MgZn2WO6 in #146 / DFT-HSE06 / theoretical lowest direct bandgap 4.51 eV / theoretical band-gap energy (incl. SOC) 4.13 eV / theoretical minimum direct band gap with spin-orbit coupling 4.43 eV
Rb2Ni2TeO6 in #12 / DFT-HSE06 / theoretical lowest direct bandgap 4.12 eV / theoretical band-gap energy (incl. SOC) 4.11 eV
Rb3KZn2Sn2 in #6 / DFT-HSE06 / theoretical lowest direct bandgap 0.96 eV / theoretical band-gap energy (incl. SOC) 0.77 eV / theoretical minimum direct band gap with spin-orbit coupling 0.96 eV
K4Cu3(HAsO4)2(AsO4)2 in #14 / r²SCAN+U / theoretical lowest direct bandgap 2.57 eV
Nd(SH)2Cl in #11 / DFT-HSE06 (remark: 4f levels left out) / theoretical lowest direct bandgap 3.59 eV
NaLiMgF4 in #74 / DFT-r2SCAN / theoretical lowest direct bandgap 7.48 eV
C4H4CuO6 in #18 / DFT-HSE06 / theoretical lowest direct bandgap 4.06 eV
Na2Sr3PuO6 in #12 / DFT-HSE06 / theoretical lowest direct bandgap 3.52 eV
Ca2GaIrO6 in #12 / DFT-HSE06 / theoretical lowest direct bandgap 1.43 eV
Ba2SrSi6O12N2 in #147 / DFT-HSE06 / theoretical lowest direct bandgap 6.54 eV / theoretical band-gap energy (incl. SOC) 6.34 eV
Cu5O2(PO4)2 in #2 / DFT-HSE06 / theoretical lowest direct bandgap 3.47 eV
LaSbF8 in #11 / DFT-HSE06 / theoretical lowest direct bandgap 6.42 eV / theoretical band-gap energy (incl. SOC) 6.41 eV / theoretical minimum direct band gap with spin-orbit coupling 6.41 eV
PbY6O12 in #2 / DFT-HSE06 / theoretical lowest direct bandgap 1.78 eV / theoretical band-gap energy (incl. SOC) 1.69 eV
Tl5Nb2S4Br9 in #71 / DFT-HSE06 / theoretical lowest direct bandgap 2.62 eV / theoretical band-gap energy (incl. SOC) 2.55 eV / theoretical minimum direct band gap with spin-orbit coupling 2.60 eV
samarium orthotantalate in #15 / DFT-r2SCAN (remark: 4f levels left out) / theoretical lowest direct bandgap 4.80 eV / theoretical band-gap energy (incl. SOC) 4.60 eV / theoretical minimum direct band gap with spin-orbit coupling 4.77 eV; vs measured: optical gap = 3.68 eV (diffuse reflectance)
Tl2CdGeO4 in #31 / DFT-HSE06 / theoretical lowest direct bandgap 2.00 eV / theoretical band-gap energy (incl. SOC) 1.87 eV / theoretical minimum direct band gap with spin-orbit coupling 1.92 eV
Hg3Ta2(SO4)F10 in #43 / DFT-HSE06 / theoretical lowest direct bandgap 3.66 eV / theoretical band-gap energy (incl. SOC) 3.67 eV / theoretical minimum direct band gap with spin-orbit coupling 3.68 eV
BaCaAgF7 in #14 / DFT-r2SCAN / theoretical lowest direct bandgap 1.25 eV
Rb2PBr5 in #107 / DFT-HSE06 / theoretical lowest direct bandgap 3.36 eV / theoretical band-gap energy (incl. SOC) 3.03 eV
Fr3CaMn2F9 in P-3m1 / r²SCAN+U / theoretical lowest direct bandgap 5.00 eV / theoretical band-gap energy (incl. SOC) 5.00 eV
BiTiSbO6 in #149 / GW (G0W0@r²SCAN) / theoretical lowest direct bandgap 3.55 eV / quasiparticle weight at the valence band maximum 0.77 / quasi-particle pole strength at the conduction band bottom 0.75 / theoretical band-gap energy (incl. SOC) 3.43 eV / theoretical minimum direct band gap with spin-orbit coupling 3.43 eV
Ba2EuReO6 in #225 / DFT-HSE06 / theoretical lowest direct bandgap 0.44 eV
NaLaOsH6 in #216 / DFT-r2SCAN / theoretical lowest direct bandgap 3.07 eV / theoretical band-gap energy (incl. SOC) 2.63 eV
KNaThCl6 in #163 / DFT-HSE06 / theoretical lowest direct bandgap 6.76 eV / theoretical band-gap energy (incl. SOC) 6.70 eV / theoretical minimum direct band gap with spin-orbit coupling 6.70 eV